DFT results

[r2SCAN on r2SCAN+rVV10 geometries] a free-standing (001) film of 6 cation layers cut from polar orthorhombic (Pca21) Hf0.5Zr0.5O2, polar axis c, Hf and Zr in alternate planes, 1×2 cell, with 1 × (O²⁻ added on the positive face and O²⁻ taken off on the negative face) per 53 Å² cell (remark: not checked against measurements; it may have no barrier to the lower form; rough, as the bare film leaves this phase; only metastable): reaction energy ΔEr for placing charges on the bare slab's two surfaces (per pair, exothermic if negative) = 2.278 eV
[r2SCAN+rVV10] vacuum-separated ZrO₂ (001) slab containing 6 cation planes and constructed from the non-centrosymmetric orthorhombic structure (space group Pca2_1), polar direction [001], H₂O taken up on top and bottom (4 each per 27 Å² cell), faces identified by the polarization of the freshly cut slab (remark: this method missed its lab check; the film left that phase as it relaxed, and what it became depends on the search; rough, as the bare film leaves this phase): mean H₂O uptake energy per molecule, relative to the adsorbate-free film (negative if downhill) = -1.223 eV
[HSE06 on r2SCAN+rVV10 geometries] T-phase (P42/nmc) HfO₂ (110) film with 6 layers of metal ions and vacuum on both sides, hkl in the 3.6 × 3.6 × 5.2 Å cell setting, 2 HF/26 Å² adsorbed on each face (remark: not checked against measurements; it may have no barrier to the lower form; the bare film was held to its symmetry; only metastable): mean HF uptake energy per molecule, relative to the adsorbate-free film (negative if downhill) = -2.290 eV